crystal & space group & method & result \\
\hline
UO3 & Pm-3m & r²SCAN shifted to the HSE06 gap with spin–orbit coupling & n(0) 2.18; optical dielectric constant 4.74; optical constant n at 589 nm 2.28; lowest photon energy with direct absorption coefficient α$_{dir}$ ≥ 1 μm⁻¹ 3.46 eV; theoretical absorption edge offset above E$_{g}$ 1.06 eV; lowest photon energy with direct absorption coefficient α$_{dir}$ ≥ 10 μm⁻¹ 3.76 eV \\
CsTmCdBr$_{6}$ & P312, trigonal & r²SCAN+rVV10 shifted to the HSE06 gap & n(0) 1.75; optical dielectric constant 3.07; optical constant n at 589 nm 1.79; long-wavelength birefringence 0.012; birefringence at 589 nm 0.016; Abbe's number 29 \\
Hg(AsF$_{6}$)F & P2$_{1}$/c, monoclinic & r²SCAN+rVV10 shifted to the HSE06 gap & n(0) 1.53; optical dielectric constant 2.33; optical constant n at 589 nm 1.54; long-wavelength birefringence 0.067; birefringence at 589 nm 0.073; Abbe's number 55 \\
CsCuTe & C2/m, monoclinic & r²SCAN+rVV10 shifted to the HSE06 gap & n(0) 2.36; optical dielectric constant 5.58; optical constant n at 589 nm 2.62; long-wavelength birefringence 0.410; birefringence at 589 nm 0.636; lowest photon energy with direct absorption coefficient α$_{dir}$ ≥ 1 μm⁻¹ 2.24 eV \\
Sr$_{3}$PbBr$_{8}$ & C222, orthorhombic & r²SCAN+rVV10 shifted to the HSE06 gap & n(0) 1.79; optical dielectric constant 3.19; optical constant n at 589 nm 1.83; long-wavelength birefringence 0.028; birefringence at 589 nm 0.031; Abbe's number 25 \\
Na$_{4}$MnN$_{3}$ & C2/c, monoclinic & r²SCAN shifted to the HSE06 gap & n(0) 2.02; optical dielectric constant 4.08; optical constant n at 589 nm 2.11; long-wavelength birefringence 0.372; birefringence at 589 nm 0.430; Abbe's number 14 \\
C10H20N2O3 & P1 & r²SCAN+rVV10 shifted to the HSE06 gap & n(0) 1.56; optical dielectric constant 2.44; optical constant n at 589 nm 1.58; long-wavelength birefringence 0.087; birefringence at 589 nm 0.093; Abbe's number 60 \\
Mn$_{2}$TiF$_{8}$ & C2/m, monoclinic & r²SCAN+U shifted to the HSE06 gap & n(0) 1.62; optical dielectric constant 2.64; optical constant n at 589 nm 1.65; long-wavelength birefringence 0.046; birefringence at 589 nm 0.051; Abbe's number 30 \\
CaSbF$_{6}$ & R$\bar{3}$, rhombohedral & r²SCAN shifted to the HSE06 gap & n(0) 1.59; optical dielectric constant 2.52; optical constant n at 589 nm 1.26; long-wavelength birefringence 0.027; birefringence at 589 nm 0.073; lowest photon energy with direct absorption coefficient α$_{dir}$ ≥ 1 μm⁻¹ 1.70 eV \\
Cu$_{3}$TeS$_{3}$F & R3m, rhombohedral & r²SCAN shifted to the HSE06 gap & n(0) 2.89; optical dielectric constant 8.35; optical constant n at 589 nm 3.84; long-wavelength birefringence 0.456; birefringence at 589 nm 1.355; lowest photon energy with direct absorption coefficient α$_{dir}$ ≥ 1 μm⁻¹ 1.86 eV \\
BaOsTeO$_{6}$ & P312, trigonal & r²SCAN shifted to the HSE06 gap & n(0) 2.51; optical dielectric constant 6.30; optical constant n at 589 nm 1.90; long-wavelength birefringence 0.829; birefringence at 589 nm 0.018; lowest photon energy with direct absorption coefficient α$_{dir}$ ≥ 1 μm⁻¹ 1.32 eV \\
NpSnF$_{6}$ & Fm$\bar{3}$m, cubic & r²SCAN shifted to the HSE06 gap & n(0) 1.55; optical dielectric constant 2.39; optical constant n at 589 nm 1.58; Abbe's number 22; lowest photon energy with direct absorption coefficient α$_{dir}$ ≥ 1 μm⁻¹ 4.45 eV; theoretical absorption edge offset above E$_{g}$ 0.70 eV \\